{"formula": "amorphous In-Ga-O with In:Ga = 2:1", "case": "O atom (bonded to 2 In and 2 Ga; 2.40 Å from the defect) at an O vacancy holding one H (charge -1; as H on metal; the missing O was bonded to 1 In and 2 Ga; nearest metals Ga at 1.8 Å, Ga at 2.0 Å, In at 2.4 Å, Ga at 2.8 Å and In at 3.1 Å)", "xc": "HSE06 on r2SCAN geometries", "remark": "such values missed their lab check; a learned potential made the glass; it may ionize in a larger cell; metals trap two of the electrons, and in HSE06 such forms are almost never as stable as charge +1", "¹⁷O QCC (C_Q) [MHz]": 1.62}
{"formula": "amorphous multicomponent oxide with In, Ga and Zn cations in a mole ratio of 3:2:1", "case": "O atom (bonded to 2 In and 1 Ga; 3.27 Å from the defect) at an O vacancy holding one H (charge +1; as H on metal; the missing O was bonded to 2 In and 1 Ga; nearest metals Ga at 1.8 Å, In at 2.2 Å, In at 2.3 Å, In at 3.6 Å and Ga at 3.7 Å)", "xc": "HSE06 on r2SCAN geometries", "remark": "such values missed their lab check; a learned potential made the glass", "¹⁷O QCC (C_Q) [MHz]": 5.83}
{"formula": "amorphous In-Zn oxide (In:Zn = 1:2)", "case": "O atom (bonded to 2 In and 2 Zn; 2.81 Å from the defect) at an O vacancy holding one H (charge +1; as H on metal; the missing O was bonded to 2 In and 2 Zn; nearest metals Zn at 1.9 Å, In at 2.0 Å, Zn at 2.3 Å, In at 2.4 Å and Zn at 3.3 Å)", "xc": "r2SCAN", "remark": "such values missed their lab check; a learned potential made the glass; the sign means little, as η is near 1", "¹⁷O QCC (C_Q) [MHz]": -2.20, "EFG asymmetry parameter η": 0.90}
{"formula": "amorphous Ga-Zn oxide (Ga:Zn = 1:5)", "case": "O atom (bonded to 1 Ga and 3 Zn at 1.89 to 2.08 Å), defect-free, quenched sample 6", "xc": "r2SCAN", "remark": "such values missed their lab check; a learned potential made the glass", "¹⁷O QCC (C_Q) [MHz]": 2.05, "EFG asymmetry parameter η": 0.56}
{"formula": "amorphous In-Ga-O with In:Ga = 3:1", "case": "O atom (bonded to 4 In; 3.21 Å from the defect) at an O vacancy holding two H (charge +2; as one H on metal and a hydroxyl; the missing O was bonded to 4 In; nearest metals In at 2.2 Å, In at 2.2 Å, In at 2.2 Å, In at 2.7 Å and In at 3.8 Å)", "xc": "r2SCAN", "remark": "such values missed their lab check; a learned potential made the glass", "¹⁷O QCC (C_Q) [MHz]": -1.90, "EFG asymmetry parameter η": 0.22}
{"formula": "amorphous Ga-Zn-O with Ga:Zn = 1:2", "case": "O atom (bonded to 2 Ga and 1 Zn; to 2 Ga and 2 Zn without the defect; 2.67 Å from the defect) at interstitial H (charge -1; as a hydroxyl; nearest metals Zn at 2.5 Å, Zn at 2.6 Å, Ga at 2.7 Å, Zn at 2.7 Å and Ga at 2.7 Å)", "xc": "HSE06 on r2SCAN geometries", "remark": "such values missed their lab check; a learned potential made the glass; metals trap two of the electrons, and in HSE06 such forms are almost never as stable as charge +1; includes a lasting rearrangement of the glass", "¹⁷O QCC (C_Q) [MHz]": -4.72}
{"formula": "amorphous In-Zn-O with In:Zn = 2:1", "case": "O atom (neighbours Zn at 1.97 Å (which has 4 O), In at 2.02 Å (5 O), Zn at 2.04 Å (5 O); 3.74 Å from the defect) at an O vacancy (charge 0; the missing O was bonded to 1 In and 3 Zn; nearest metals Zn at 1.9 Å, In at 2.2 Å, Zn at 2.3 Å, Zn at 2.3 Å and In at 3.3 Å)", "xc": "LAK on r2SCAN geometries", "remark": "such values missed their lab check; a learned potential made the glass; includes a lasting rearrangement of the glass", "¹⁷O QCC (C_Q) [MHz]": 4.79, "EFG asymmetry parameter η": 0.41}
{"formula": "amorphous multicomponent oxide with In, Ga and Zn cations in a mole ratio of 2:1:2", "case": "O atom (bonded to 3 Ga; to 1 In and 2 Ga without the defect; 3.75 Å from the defect) at interstitial H (charge -1; as a hydroxyl; nearest metals Ga at 2.3 Å, Zn at 2.4 Å, In at 2.9 Å, Zn at 3.1 Å and In at 3.3 Å)", "xc": "r2SCAN", "remark": "such values missed their lab check; a learned potential made the glass; the structure isn't a minimum in HSE06; metals trap two of the electrons, and in HSE06 such forms are almost never as stable as charge +1; includes a lasting rearrangement of the glass", "¹⁷O QCC (C_Q) [MHz]": 6.32, "EFG asymmetry parameter η": 0.36}